DFT results

| Crystal | Symmetry | Case | Functional | Result |
|---|---|---|---|---|
| Y5ZrSb6 | C2/m | - | r2SCAN+rVV10 | bulk modulus K 71 GPa |
| Fe4MoTi | F-43m | - | r2SCAN+SOC | titanium orbital moment m_orb for S ∥ a -0.007 μ_B; molybdenum orbital moment m_orb for S ∥ a -0.035 μ_B; iron orbital moment m_orb for S ∥ a 0.034 μ_B |
| ThPoO | P4/nmm | - | r2SCAN+rVV10 | energy spacing of the two uppermost valence bands 0.00 eV |
| Sc8Ga2Ge | C2/m | - | DFT-r2SCAN | mean atomic volume 21.7 Å^3/atom |
| YPt8P2 | C2/m | - | DFT-r2SCAN | electronic density of states at the Fermi level N(E_F) 0.40 per eV per atom |
| RbK2ScI6 | R3 | - | r2SCAN+rVV10 | n(Rb 4p) per atom summed over filled states 6.0; occupied Rb 4p band center relative to the valence band maximum -9.71 eV; n(K 3p) per atom summed over filled states 6.0; occupied K 3p band center relative to the valence band maximum -12.60 eV; n(Sc 3d) per atom summed over filled states 1.6; n(I 5p) per atom summed over filled states 5.6 |
| HPaS5Sr2 | Cmc21 | - | DFT-r2SCAN | average electron effective mass 11.00 m_e |
| Cs2O12PuU3 | R-3m | - | DFT-r2SCAN | d_NN(U–O) 2.01 Å; d_NN(Pu–O) 2.22 Å; d_NN(Cs–O) 3.46 Å |
| Br3CsLi2 | Immm | - | r2SCAN+rVV10 | energy spacing of the two uppermost valence bands 0.45 eV |
| YCo2B2 | P-1 | - | DFT-r2SCAN | net magnetization 0.00 Bohr magnetons per atom |
| In5Ir2 | C2/c | - | DFT-r2SCAN | elastic constant C46 3.7 GPa |
| B2GeNb2Ru5 | P4/mbm | - | DFT-r2SCAN | average Bader volume of Nb 12.7 Å3; average Bader volume of Ru 15.1 Å3; average Bader volume of Ge 12.4 Å3; average Bader volume of B 7.1 Å3 |
| H2INaS | Pmma | - | r2SCAN+rVV10 | electric field gradient V_zz at Na -0.119 ×10²¹ V/m²; η_Q(Na) 0.89; magnitude of e²qQ/h at the Na site 0.300 MHz; highest-frequency Na NQR line 0.168 MHz; electric field gradient V_zz at H 1.98 ×10²¹ V/m²; η_Q(H) 0.15 |
| Al3AuLa2Pt4 | P-4m2 | - | DFT-r2SCAN | color coordinate L* 76; redness (a*) 5; b* (CIELAB color) 10; C* 11 |
| K2O6PaPu | P4/mmm | - | r2SCAN+U | average Bader volume of K 18.5 Å3; average Bader volume of Pa 15.5 Å3; average Bader volume of Pu 14.7 Å3; average Bader volume of O 15.5 Å3 |
| BiIn2Te | Cmcm | - | DFT-HSE06 | calculated energy band gap 0.00 eV |
| BiLa12Ni6 | Im-3 | - | DFT-r2SCAN | color coordinate L* 77; redness (a*) 1; b* (CIELAB color) 2; C* 3 |
| Br6S8Ta3 | P-1 | - | r2SCAN+rVV10 | n(Ta 5d) per atom summed over filled states 3.7; n(S 3p) per atom summed over filled states 4.2; n(Br 4p) per atom summed over filled states 5.3; occupied Br 4p band center relative to the valence band maximum -2.36 eV |
| CoMg3Sc4 | P4/mmm | - | DFT-r2SCAN | color coordinate L* 77; redness (a*) 1; b* (CIELAB color) 0.00; C* 1 |
| SmOCl | P4/nmm | - | DFT-r2SCAN | average Bader volume of Sm 15.9 Å3; average Bader volume of O 12.3 Å3; average Bader volume of Cl 25.3 Å3 |
| Al4Pt4Th3 | Immm | - | DFT-r2SCAN | average Bader charge of Th 1.77 e; average Bader charge of Pt -2.98 e; average Bader charge of Al 1.65 e |
| C10H5FO3 | P-1 | - | r2SCAN+rVV10 | electron density-of-states effective mass 5.0 m_e; N_c at room temperature 2.8e+20 cm⁻³; CB1–CB2 separation 0.04 eV; effective mass of holes 11 m_e; density of states effective mass of holes 8.5 m_e; 300 K effective density of valence-band states N_V 6.2e+20 cm⁻³ |
| Ca2CuGe3Ni4 | P-4m2 | - | DFT-r2SCAN | d_NN(Ni–Ge) 2.35 Å; d_NN(Ni–Cu) 2.38 Å; d_NN(Ca–Ni) 3.07 Å |
| C15H12BrNO | P21 | - | DFT-HSE06 | calculated energy band gap 2.62 eV |
| Ta3Ni20B6 | Fm-3m | - | DFT-r2SCAN | ΔH_f -0.38 eV/atom |
| GePd2Sr | R-3m | - | DFT-r2SCAN | electronic density of states at the Fermi level N(E_F) 0.50 per eV per atom |
| O6P2Sn | C2221 | 119Sn Mössbauer spectroscopy | DFT-r2SCAN | Sn Mössbauer isomer shift with respect to CaSnO3 or SnO2 3.57 mm/s; Sn quadrupole splitting 1.51 mm/s; electric field gradient V_zz at Sn -18.0 ×10²¹ V/m²; η_Q(Sn) 0.20 |
| Mg3Si2 | C2/c | - | DFT-r2SCAN | electric field gradient V_zz at Si 2.50 ×10²¹ V/m²; η_Q(Si) 0.70 |
| Ga2S2Se2Zn | C2 | - | DFT-r2SCAN | average electron effective mass 0.22 m_e |
| CsMnO4 | Pnma | - | DFT-r2SCAN | d_NN(Mn–O) 1.59 Å; d_NN(Cs–O) 3.10 Å |
| GaRuTaV | F-43m | - | DFT-r2SCAN | reflectance at a wavelength of 450 nm 57 %; reflectance at a wavelength of 550 nm 55 %; reflectance at a wavelength of 633 nm 56 %; reflectance at a wavelength of 650 nm 56 % |
| Y4NiSe2S | P2/m | - | DFT-r2SCAN | n(S 3p) per atom summed over filled states 4.7; barycentre of the filled part of the S 3p band referenced to the Fermi energy -5.09 eV |